Calculated properties

With LC-ωPBE-D3(BJ)/SMD//B3LYP-D4, we obtain for the Ti-N bond-breaking reaction in wet etching of an oxidized titanium nitride surface (modeled as the cluster TiF3-NH2) by aqueous H3PO4 (extra explicit H2O: 3, etchant: 1 mol/L, path: alternative to lowest found, mechanism: metal binds incoming group first) (remark: this method missed its lab check; the metal has fewer neighbors than in many solids, so may react far more easily than its film; the metal may hold too few waters; ωB97M-V's barriers on metals are below measured ones) a Gibbs energy barrier at 25 °C (largest rise from the reactants or any minimum reached first) of 50.6 kJ/mol.

Calculations on cleavage of Ge–O in Ge(GeH3)(OH)2–OGeH3 by HCl (aq.), native Ge oxide cluster model (1 M pre-complexed etchant, +3 explicit H2O, associative route) with LC-ωPBE-D3(BJ)/SMD//B3LYP-D4 (remark: this method missed its lab check) yield a Gibbs energy barrier at 25 °C (largest rise from the reactants or any minimum reached first) of 20.4 kJ/mol and a log10 of the Eyring rate per bond in s⁻¹ (25 °C, 1 mol/L of preassociated etchant) of 9.2.